Calculated properties

r²SCAN predicts that Sc3Si5 (space group P-62m, no. 189) has a ρph(300 K) in the ab plane of 40.00 μΩ cm, a ρph(300 K) along c of 44.30 μΩ cm, an electron-phonon coupling parameter of 0.509 and a conduction-electron mean free path at 300 K of 5.564 nm.

r²SCAN predicts that Sr2IrGe (space group R3m) has a ρph(300 K) in the ab plane of 21.93 μΩ cm, a ρph(300 K) along c of 93.43 μΩ cm, an electron-phonon coupling parameter of 0.479 and a conduction-electron mean free path at 300 K of 6.613 nm.

r²SCAN gives CuCaSr2 (space group P4mm, no. 99) a ρph(300 K) in the ab plane of 24.43 μΩ cm, a ρph(300 K) along c of 17.64 μΩ cm, an electron-phonon coupling parameter of 0.238 and a conduction-electron mean free path at 300 K of 11.53 nm.

r²SCAN gives ordered Hf0.5Zr0.25Ti0.25N (space group P3m1, no. 156) a ρph(300 K) in the ab plane of 40.13 μΩ cm, a ρph(300 K) along c of 12.83 μΩ cm, an electron-phonon coupling parameter of 0.460 and a conduction-electron mean free path at 300 K of 6.620 nm.

PBEsol gives C15 Co2Zr (+0.8% [001] uniaxial strain) a ρph(300 K) in the ab plane of 43.08 μΩ cm, a ρph(300 K) along c of 42.27 μΩ cm, an electron-phonon coupling parameter of 0.521 and a conduction-electron mean free path at 300 K of 2.195 nm.

r²SCAN gives CdNi6Ta (space group P4/mmm, no. 123) a ρph(300 K) in the ab plane of 15.45 μΩ cm, a ρph(300 K) along c of 32.08 μΩ cm, an electron-phonon coupling parameter of 0.134 and a conduction-electron mean free path at 300 K of 12.18 nm.

r²SCAN predicts that Mg2Sn (space group P63/mmc) (on the lattice of Mg2Ga) has a ρph(300 K) in the ab plane of 7.443 μΩ cm, a ρph(300 K) along c of 8.553 μΩ cm, an electron-phonon coupling parameter of 0.448 and a conduction-electron mean free path at 300 K of 14.19 nm.

r²SCAN predicts that AgMoZr2 (space group P4/mmm, no. 123) has a ρph(300 K) in the ab plane of 33.66 μΩ cm, a ρph(300 K) along c of 23.36 μΩ cm, an electron-phonon coupling parameter of 0.647 and a conduction-electron mean free path at 300 K of 4.255 nm.